{"formula": "IIrSe", "sg": "P3m1, No. 156", "xc": "optB86b-vdW", "density ρ [g/cc]": 9.14, "E_compound − E_competing phases [meV atom⁻¹]": 110}
{"formula": "Co4ScZr3", "sg": "Im-3m, No. 229", "xc": "DFT (r2SCAN)", "formation energy from the elements [eV per atom]": -0.34}
{"formula": "AgCMn3", "sg": "Pm-3m, No. 221", "xc": "DFT (r2SCAN)", "ferromagnetic stabilization energy relative to the lowest competing magnetic order [meV per magnetic atom]": -32}
{"formula": "CaSn2Cl6", "sg": "Amm2", "xc": "DFT (r2SCAN)", "computed energy gap [eV]": 3.33}
{"formula": "LiSnY", "sg": "P6_3/mmc, No. 194", "xc": "DFT (r2SCAN)", "formation energy from the elements [eV per atom]": -0.70}
{"formula": "NaSb", "sg": "P2_1/c, No. 14", "xc": "DD-r²SCANH with spin-orbit coupling", "smallest vertical gap relative to the band gap Eg, both from DD-r2SCANH [eV]": 0.14}
{"formula": "MoO3Sr", "sg": "C2/m, No. 12", "xc": "r²SCAN+U", "largest local moment [μB]": 1.03, "μ0M [T]": 0.00, "ferromagnetic stabilization energy relative to the lowest competing magnetic order [meV per magnetic atom]": -104}
{"formula": "Na3BiO4", "sg": "P2/c", "case": "species: O2, start: crystal", "xc": "DFT (PBE)", "O2 release energy [eV per molecule]": 2.01, "relative mass loss Δm/m0 for the first O2 release step [%]": 4.7}